Crystal & Space group & System & Theory & Result \\
\hline
pyrochlore Lu2O7V2 & No. 227 & - & r²SCAN+DMFT at 600 K & magnetic ions' share of the states at the poorer edge of the gap by DMFT, taken as 0 if there is no gap or a wide band sets it 85 % \\
Al16Co7Ti6 & No. 225 & - & PBEsol+DMFT at 600 K with a fixed double counting & magnetic ions' share of the states at the poorer edge of the gap by DMFT, taken as 0 if there is no gap or a wide band sets it 0.00 % \\
ScMnPt6 & P4/mmm & - & r²SCAN+DMFT at 600 K with a fixed double counting & magnetic ions' share of the states at the poorer edge of the gap by DMFT, taken as 0 if there is no gap or a wide band sets it 0.00 %; mean lasting moment of the Mn atoms by DMFT 3.97 μB \\
Ni2Y3Zn9 & No. 71 & double counting: fixed, bands: r2scan, kelvin: 600 & r²SCAN+DMFT at 600 K with a fixed double counting & magnetic ions' share of the states at the poorer edge of the gap by DMFT, taken as 0 if there is no gap or a wide band sets it 0.00 % \\